Computed values

Rb2PdI2Br4 (I4/mmm), hole transport by HSE06+SOC -> Seebeck coefficient at 600 K (doping 1e+18 per cm³) 645 μV/K, Seebeck coefficient at 600 K (doping 1e+19 per cm³) 451 μV/K, Seebeck coefficient at 600 K (doping 1e+20 per cm³) 266 μV/K, Seebeck coefficient at 600 K (doping 1e+21 per cm³) 116 μV/K
Ba2Cu2O5 (Pna21), at 600 K by r2SCAN meta-GGA -> median free path (heat carriers) 17 nm, median speed (heat carriers) 1.7 km/s, median lifetime (heat carriers) 8.0 ps
LiMg2Ga (Fm-3m), electrons as charge carriers by HSE06+SOC -> Seebeck coefficient at 600 K (doping 1e+18 per cm³) -5 μV/K, Seebeck coefficient at 600 K (doping 1e+19 per cm³) -5 μV/K, Seebeck coefficient at 600 K (doping 1e+20 per cm³) -6 μV/K, Seebeck coefficient at 600 K (doping 1e+21 per cm³) -12 μV/K
La2Al2GeS8 (Cmc21) by HSE06 hybrid DFT -> electronic permittivity 5.66, refractive index 2.38, birefringence 0.064, reflectance below the gap 0.166, electronic polarisability 43.1 Å³ per formula unit
AgIrS2 (P21/m), electrons as charge carriers by r2SCAN+SOC (remark: The undoped crystal's own electrons and holes change the coefficient by 10 μV/K or more up to 10¹⁸ per cm³ at 900 K, and the second set's often at heavier doping and lower temperature too. Those values hang on the gap, and on giving electrons and holes the same relaxation time. r2SCAN usually makes a gap too narrow. HSE06 gives these bands a gap of 1.82 eV) -> Seebeck coefficient at 900 K (doping 1e+18 per cm³) -587 μV/K, Seebeck coefficient at 900 K (doping 1e+19 per cm³) -478 μV/K, Seebeck coefficient at 900 K (doping 1e+20 per cm³) -284 μV/K, Seebeck coefficient at 900 K (doping 1e+21 per cm³) -121 μV/K
Mg2Pt (I4/mcm) by PBEsol+SOC -> electron phonon coupling lambda 0.18, three lowest branches share of lambda 28 %, superconducting temperature 0.00 K, superconducting temperature anisotropic 0.00 K, Sommerfeld coefficient with phonon enhancement 2.6 mJ/(K² mol of formula units), states of both spins at Fermi level 0.31 per eV per atom
LaPdBi (F-43m), at T = 600 K by r2SCAN+rVV10 -> frequency below which heat is carried (50%) 48 cm-1, frequency below which heat is carried (90%) 85 cm-1
La2SnO5 (Pnma) by r2SCAN meta-GGA -> strongest infrared line 291 cm-1, strongest infrared line's intensity 1040 km/mol, total infrared intensity 6894 km/mol, highest polar longitudinal frequency 660 cm-1